| formula | symmetry | functional | volume magnetization μ0M [T] |
|---|---|---|---|
| CsTcH2F8 | P-1, #2 | r²SCAN | 0.13 |